Relaxed structures from a DFT study of HfNF2 adsorbed on Hf/N-terminated HfN(100)

They can include metastable forms and reference structures, such as a clean host or a free molecule. Learned potentials proposed many of the starting structures, and made any amorphous part.

A slab (F2Hf41N41), relaxed in rev-vdW-DF2 with the first 40 atoms held:
84
Lattice="10.1277 0 0 0 10.1277 0 0 0 25" pbc="T T F"
N 0.01 0 6
Hf 5.074 0 6
N 3.048 1.013 6
Hf 8.112 1.013 6
Hf 1.023 2.026 6
N 6.087 2.026 6
Hf 4.061 3.038 6
N 9.125 3.038 6
N 2.035 4.051 6
Hf 7.099 4.051 6
Hf 0.01 5.064 6
N 5.074 5.064 6
Hf 3.048 6.077 6
N 8.112 6.077 6
N 1.023 7.089 6
Hf 6.087 7.089 6
N 4.061 8.102 6
Hf 9.125 8.102 6
Hf 2.035 9.115 6
N 7.099 9.115 6
Hf 0.01 0 8.265
N 5.074 0 8.265
Hf 3.048 1.013 8.265
N 8.112 1.013 8.265
N 1.023 2.026 8.265
Hf 6.087 2.026 8.265
N 4.061 3.038 8.265
Hf 9.125 3.038 8.265
Hf 2.035 4.051 8.265
N 7.099 4.051 8.265
N 0.01 5.064 8.265
Hf 5.074 5.064 8.265
N 3.048 6.077 8.265
Hf 8.112 6.077 8.265
Hf 1.023 7.089 8.265
N 6.087 7.089 8.265
Hf 4.061 8.102 8.265
N 9.125 8.102 8.265
N 2.035 9.115 8.265
Hf 7.099 9.115 8.265
Hf 5.081 0.006 10.526
Hf 8.11 1.035 10.524
Hf 1.008 2.036 10.528
Hf 4.082 3.049 10.523
Hf 10.1 5.058 10.521
Hf 3.062 6.063 10.528
Hf 6.103 7.055 10.522
Hf 9.108 8.08 10.511
Hf 2.035 9.115 10.507
N 3.045 1.016 10.55
N 6.093 2.036 10.559
N 9.125 3.039 10.569
N 2.027 4.052 10.553
Hf 7.107 4.063 10.613
N 5.076 5.062 10.57
N 8.114 6.081 10.58
N 1.022 7.083 10.558
N 4.067 8.099 10.558
N 7.099 9.11 10.56
N 0.008 10.117 10.553
Hf 3.031 1.009 12.704
Hf 6.036 1.932 12.737
Hf 2.038 4.043 12.692
Hf 1.054 7.09 12.698
Hf 4.06 8.121 12.701
Hf 7.091 9.127 12.701
Hf 0.012 10.114 12.693
N 8.114 0.994 12.814
N 4.05 3.02 12.812
Hf 9.193 2.981 12.806
N 0.033 5.062 12.772
Hf 4.987 5.083 12.806
N 3.033 6.081 12.847
N 6.068 7.105 12.773
N 9.145 8.129 12.805
N 2.03 9.113 12.842
N 1.036 2.015 12.85
N 7.093 4.04 12.934
N 5.06 10.106 12.858
Hf 8.158 6.165 13
F 8.883 2.983 15.009
Hf 7.167 4.183 15.016
F 5.175 4.83 15.01
N 8 5.854 14.98

A slab (F2Hf41N41), relaxed in rev-vdW-DF2 with the first 40 atoms held:
84
Lattice="10.1277 0 0 0 10.1277 0 0 0 25" pbc="T T F"
N 0.01 0 6
Hf 5.074 0 6
N 3.048 1.013 6
Hf 8.112 1.013 6
Hf 1.023 2.026 6
N 6.087 2.026 6
Hf 4.061 3.038 6
N 9.125 3.038 6
N 2.035 4.051 6
Hf 7.099 4.051 6
Hf 0.01 5.064 6
N 5.074 5.064 6
Hf 3.048 6.077 6
N 8.112 6.077 6
N 1.023 7.089 6
Hf 6.087 7.089 6
N 4.061 8.102 6
Hf 9.125 8.102 6
Hf 2.035 9.115 6
N 7.099 9.115 6
Hf 0.01 0 8.265
N 5.074 0 8.265
Hf 3.048 1.013 8.265
N 8.112 1.013 8.265
N 1.023 2.026 8.265
Hf 6.087 2.026 8.265
N 4.061 3.038 8.265
Hf 9.125 3.038 8.265
Hf 2.035 4.051 8.265
N 7.099 4.051 8.265
N 0.01 5.064 8.265
Hf 5.074 5.064 8.265
N 3.048 6.077 8.265
Hf 8.112 6.077 8.265
Hf 1.023 7.089 8.265
N 6.087 7.089 8.265
Hf 4.061 8.102 8.265
N 9.125 8.102 8.265
N 2.035 9.115 8.265
Hf 7.099 9.115 8.265
Hf 8.106 1.012 10.527
Hf 1.02 2.024 10.516
Hf 4.075 3.069 10.511
Hf 7.076 4.081 10.52
Hf 10.122 5.074 10.52
Hf 3.085 6.075 10.516
Hf 9.1 8.095 10.521
Hf 2.043 9.109 10.52
Hf 5.075 10.115 10.518
N 3.051 1.024 10.561
N 6.084 2.033 10.558
N 9.114 3.043 10.556
N 2.034 4.055 10.558
N 5.071 5.063 10.577
N 8.114 6.075 10.561
N 1.028 7.089 10.564
Hf 6.083 7.067 10.599
N 4.072 8.097 10.595
N 7.09 9.106 10.589
N 0.008 10.121 10.552
Hf 0.015 0.005 12.706
Hf 3.037 1.021 12.703
Hf 6.083 2.023 12.701
Hf 9.128 3.019 12.699
Hf 2.007 4.044 12.698
Hf 1.024 7.098 12.7
N 5.057 0.039 12.799
N 4.04 3.022 12.801
N 7.104 4.037 12.78
N 0.021 5.062 12.824
N 3.007 6.082 12.757
Hf 8.159 6.065 12.801
N 9.129 8.118 12.806
Hf 4.032 8.155 12.793
Hf 7.096 9.188 12.768
N 8.107 1.028 12.862
N 1.021 2.027 12.852
N 6.125 7.061 12.854
N 2.028 9.117 12.858
Hf 5.019 5.03 13.083
N 5.067 5.398 15.011
F 8.026 6.244 14.952
Hf 6.093 6.994 15.185
F 5.807 7.834 16.91
